Calculated properties

Within optB88-vdW//r2SCAN+rVV10, pentakis(dimethylamido)tantalum adsorbed on a full inhibitor layer of bis(dimethylamino)dimethylsilane (bound by SiMe2(NMe2)2 → SiC4H12N* + C2H6N*; 1.3 per nm²) on distorted bare cubic TaN(100) surface (1.54 nm² supercell) (remark: not checked against measurements; its electronic state is in doubt; the ideal slab's distortion is peculiar to this cell) is found to have a molecular adsorption energy (negative if bound) of -1.10 eV. Within rev-vdW-DF2//r2SCAN+rVV10, the reaction O-H* + Co(iPr-amd)2 → O-Co(iPr-amd)* + HiPr-amd (Co(iPr-amd)2 = bis(N,N'-diisopropylacetamidinato)cobalt) at a full inhibitor layer of (dimethylamino)trimethylsilane (bound by SiMe3(NMe2) + H* → SiC3H9* + C2H7N; 2.8 per nm²) on a-SiO2 (4.1 OH/nm²) (1.45 nm² supercell) (remark: not checked against measurements; a higher saddle may lie on the way; from a constrained structure, not a true saddle; one patch of a glass that a learned potential made; the slab has a lower form; the true top may be higher) is found to have a transition-state energy (relative to the separated reactants) of 2.09 eV, an activation barrier (from the adsorbed state) of 2.81 eV and a shift of the transition-state energy by the inhibitor (inhibited less uninhibited surface, each at its best site) of 2.83 eV. Within transition-state theory on r2SCAN+rVV10, the reaction [C5H15NSi]* + HfCl4 → [C5H15NSi]·HfCl4 at a full inhibitor layer of (dimethylamino)trimethylsilane (bound by SiMe3(NMe2) → SiMe3(NMe2)*; 0.9 per nm²) on amorphous Al2O3 with 7.2 F per nm² (1.11 nm² cell, gas at 10 Pa) (remark: not checked against measurements; one patch of a glass that a learned potential made; the slab has a lower form; with estimated vibrations) is found to have a log10 of the net rate per site in s⁻¹, ignoring competing reactions (150 °C) of -18.1, a log10 of the net rate per site in s⁻¹, ignoring competing reactions (250 °C) of -12.7 and a log10 of the net rate per site in s⁻¹, ignoring competing reactions (350 °C) of -10.6. Within transition-state theory on optB88-vdW//r2SCAN+rVV10, the reaction HfCp(NMe2)3 → Hf(C5H5)(NMe2)2* + NMe2* (HfCp(NMe2)3 = (cyclopentadienyl)tris(dimethylamido)hafnium) at a full inhibitor layer of 1-octanethiol (bound by OctSH → C8H17S* + ½ H2; 6.1 per nm²) on bare (110) face of tungsten (lateral cell area 1.48 nm², under 10 Pa of gas) (remark: not checked against measurements; a structure isn't fully relaxed; a surface atom is drawn up, over an unknown barrier; from a constrained structure, not a true saddle; the final products' energy is unknown; with estimated vibrations) is found to have a log10 of the net rate per site in s⁻¹, ignoring competing reactions (150 °C) of -130.4, a log10 of the net rate per site in s⁻¹, ignoring competing reactions (250 °C) of -106.8 and a log10 of the net rate per site in s⁻¹, ignoring competing reactions (350 °C) of -90.8. Bis(ethylcyclopentadienyl)ruthenium adsorbed on a full inhibitor layer of imidazole (bound by imidazole → C3H3N2* + ½ H2; 3.9 per nm²), less one molecule per cell, on bare TiN(100) (1.78 nm² cell, gas at 10 Pa) was studied in transition-state theory on rev-vdW-DF2//r2SCAN+rVV10 (remark: not checked against measurements; the inhibitors move aside, over an unknown barrier; with estimated vibrations), where its log10 of the equilibrium fractional coverage by the intact molecule, ignoring reactions (250 °C) equals -1.5. Bis(ethylcyclopentadienyl)ruthenium adsorbed on a full inhibitor layer of 1-hexene (bound by BuCHCH2 → C6H11* + ½ H2; 2.7 per nm²), less one molecule per cell, on bare Cu(111) (1.48 nm² cell) was studied in transition-state theory on rev-vdW-DF2//r2SCAN+rVV10 (remark: not checked against measurements; the inhibitors move aside, over an unknown barrier; with estimated vibrations), where its Arrhenius activation energy of molecular desorption (250 °C) equals 0.92 eV, its log10 of the rate constant of molecular desorption in s⁻¹ (150 °C) equals 7.2, its log10 of the rate constant of molecular desorption in s⁻¹ (250 °C) equals 9.3 and its log10 of the rate constant of molecular desorption in s⁻¹ (350 °C) equals 10.7. The reaction MoCl5 → MoCl4* + Cl* at a full inhibitor layer of butylphosphonic acid (bound by BuPO3H2 + OH* → PC4H10O3* + H2O; 3.4 per nm²) on amorphous MoO3 with 4.1 OH per nm² (a model of molybdenum's native oxide) (1.46 nm² cell) was studied in HSE06-D3(BJ)//r2SCAN+rVV10 (remark: not checked against measurements; a lower path may exist; a structure isn't fully relaxed; from a constrained structure, not a true saddle; its electronic state is in doubt; may be too low, as electrons probably enter the slab's coarsely sampled conduction band; one patch of a glass that a learned potential made), where its transition-state energy (relative to the separated reactants) equals -0.51 eV, its activation barrier (from the adsorbed state) equals 0.51 eV and its shift of the transition-state energy by the inhibitor (inhibited less uninhibited surface, each at its best site) equals -0.08 eV. The reaction Ru(EtCp)2 → C14H17Ru* + H* (by C-H scission; Ru(EtCp)2 = bis(ethylcyclopentadienyl)ruthenium) at a full inhibitor layer of 1,3-diisopropylimidazol-2-ylidene (bound by IiPr → C9H15N2* + ½ H2; 1.9 per nm²), less one molecule per cell, on bare (0001) face of ruthenium (lateral cell area 1.57 nm², under 10 Pa of gas) was studied in transition-state theory on r2SCAN+rVV10 (remark: not checked against measurements; assumes that the H is carried off; with estimated vibrations), where its log10 of the net rate per site in s⁻¹, ignoring competing reactions (150 °C) equals 4.2, its log10 of the net rate per site in s⁻¹, ignoring competing reactions (250 °C) equals 4.1 and its log10 of the net rate per site in s⁻¹, ignoring competing reactions (350 °C) equals 4.1. The reaction [C4H9S]* + MoO2Cl2 → Cl* + [C4H9S]MoO2Cl at a full inhibitor layer of butanethiol (bound by BuSH + OH* → C4H9S* + H2O; 3.8 per nm²) on hydroxylated m-HfO2(-111) (2.3 terminal OH/nm², 2.3 bridging OH/nm²) (lateral cell area 1.31 nm², under 10 Pa of gas) was studied in transition-state theory on HSE06-D3(BJ)//r2SCAN+rVV10 (remark: not checked against measurements; in the adsorbed product the ligand only bridges to the surface; with estimated vibrations), where its Arrhenius activation energy of desorption of the gaseous product (400 °C) equals 1.83 eV and its log10 of the rate constant of desorption of the gaseous product in s⁻¹ (400 °C) equals 4.9. H2 adsorbed on amorphous Si3N4 with 4.3 NH2 and 4.3 NH per nm², carrying the product of N-H* + MoO2(acac)2 → N-MoO2(acac)* + Hacac (2.33 nm² supercell) was studied in transition-state theory on r2SCAN+rVV10 (remark: not checked against measurements; one patch of a glass that a learned potential made; the precursor's own reaction is doubtful; the reference surface relaxed to a lower form; the slab has a lower form), where its log10 of the prefactor of molecular desorption in s⁻¹ (250 °C) equals 12.4, its log10 of the rate constant of molecular desorption in s⁻¹ (150 °C) equals 12.7, its log10 of the rate constant of molecular desorption in s⁻¹ (250 °C) equals 12.6, its log10 of the rate constant of molecular desorption in s⁻¹ (350 °C) equals 12.6 and its log10 of the rate constant of molecular desorption in s⁻¹ (450 °C) equals 12.5. Tricarbonyl(trimethylenemethane)ruthenium adsorbed on a full inhibitor layer of (dimethylamino)trimethylsilane (bound by SiMe3(NMe2) → SiC5H14N* + ½ H2; 1.9 per nm²), less one molecule per cell, on bare (111) face of iridium (1.59 nm² supercell) was studied in r2SCAN+rVV10 (remark: not checked against measurements), where its molecular adsorption energy (negative if bound) equals -1.26 eV. Within transition-state theory on HSE06-D3(BJ)//r2SCAN+rVV10, the reaction Ru(EtCp)* + H2 → RuH* + EtCpH on amorphous WO3 with 4.1 OH per nm² (a model of tungsten's native oxide), carrying the product of O-H* + Ru(EtCp)(dmpd) → O-Ru(EtCp)* + Hdmpd (lateral cell area 1.46 nm², under 10 Pa of gas) (remark: not checked against measurements; a lower path may exist; one patch of a glass that a learned potential made; the precursor's own reaction is doubtful; with estimated vibrations) is found to have a Arrhenius activation energy of the reaction from the adsorbed state (250 °C) of 1.27 eV, a log10 of the rate constant of the reaction from the adsorbed state in s⁻¹ (250 °C) of 0.9, a log10 of the reverse rate constant in s⁻¹ (250 °C) of 7.2 and a log10 of the forward rate per site in s⁻¹, ignoring the reverse reaction (250 °C) of -5.6. The reaction Mo(NMe2)2(NMe2·H)* + H2 → MoH(NMe2)(NMe2·H)* + HNMe2 on amorphous Ta2O5 with 4.7 OH per nm², carrying the product of O-H* + Mo(NMe2)4 → O-Mo(NMe2)3* + HNMe2 (with further changes of bonds) (lateral cell area 1.27 nm², under 10 Pa of gas) was studied in transition-state theory on optB88-vdW//r2SCAN+rVV10 (remark: not checked against measurements; one patch of a glass that a learned potential made; the precursor's own reaction is doubtful; the slab has a lower form), where its log10 of the net rate per site in s⁻¹, ignoring competing reactions (150 °C) equals -8.1, its log10 of the net rate per site in s⁻¹, ignoring competing reactions (250 °C) equals -6.1, its log10 of the net rate per site in s⁻¹, ignoring competing reactions (350 °C) equals -4.7 and its log10 of the net rate per site in s⁻¹, ignoring competing reactions (450 °C) equals -3.7. Within optB88-vdW//r2SCAN+rVV10, the reaction Hf(NMe2)4 → C8H23HfN4* + H* (by C-H scission; Hf(NMe2)4 = tetrakis(dimethylamido)hafnium) at a full inhibitor layer of butanethiol (bound by BuSH → C4H9S* + H*; 2.5 per nm²), less one molecule per cell, on bare TiC(100) (1.21 nm² cell) (remark: not checked against measurements; crowded by its periodic images) is found to have an activation barrier (from the adsorbed state) of 1.99 eV. The reaction Ru(acac)2* + H2 → RuH(acac)* + Hacac on amorphous TiO2 with 4.1 OH per nm², carrying the product of O-H* + Ru(acac)3 → O-Ru(acac)2* + Hacac (lateral cell area 1.46 nm², under 10 Pa of gas) was studied in transition-state theory on HSE06-D3(BJ)//r2SCAN+rVV10 (remark: not checked against measurements; one patch of a glass that a learned potential made; the precursor's own reaction is doubtful; the saddle covers only part of the step), where its log10 of the net rate per site in s⁻¹, ignoring competing reactions (150 °C) equals -13.1, its log10 of the net rate per site in s⁻¹, ignoring competing reactions (250 °C) equals -9.9, its log10 of the net rate per site in s⁻¹, ignoring competing reactions (350 °C) equals -7.8 and its log10 of the net rate per site in s⁻¹, ignoring competing reactions (450 °C) equals -6.2. Tetrakis(ethylmethylamido)hafnium adsorbed on Si(110), with one H on each top Si atom (1.25 nm² cell, gas at 10 Pa) was studied in transition-state theory on optB88-vdW//r2SCAN+rVV10 (remark: not checked against measurements; crowded by its periodic images), where its log10 of the equilibrium fractional coverage by the intact molecule, ignoring reactions (250 °C) equals -5.8.